Within DFT-r2SCAN, monoclinic AlGaS3 (Cc, monoclinic) (remark: signs depend on the cell's orientation) is found to have an electrooptic constant r21 of -0.56 pm/V, an electrooptic constant r62 of -0.55 pm/V, an electrooptic constant r31 of 0.26 pm/V and an electrooptic constant r53 of -0.26 pm/V. orthorhombic Na2PdSe2 (Cmc21, orthorhombic) was studied in DFT-r2SCAN (remark: signs depend on the cell's orientation), where its electrooptic constant r51 equals -4.07 pm/V, its electrooptic constant r33 equals 1.81 pm/V, its electrooptic constant r13 equals -1.76 pm/V, its electrooptic constant r42 equals 0.81 pm/V and its electrooptic constant r23 equals -0.33 pm/V. Within DFT-r2SCAN, tetragonal AlBeClNa4O12Si4 (I-4, tetragonal) (remark: signs depend on the cell's orientation) is found to have an electrooptic constant r63 of -0.30 pm/V, an electrooptic constant r41 of -0.28 pm/V, an electrooptic constant r13 of -0.12 pm/V and an electrooptic constant r51 of -0.02 pm/V. Within r2SCAN and r2SCAN+rVV10, monoclinic CdSe3Zn2 (Cc, monoclinic) (remark: signs depend on the cell's orientation) is found to have an electrooptic constant r33 of -3.19 pm/V, an electrooptic constant r21 of -2.31 pm/V, an electrooptic constant r11 of 2.29 pm/V, an electrooptic constant r62 of -2.29 pm/V, an electrooptic constant r23 of 1.70 pm/V and an electrooptic constant r13 of 1.65 pm/V.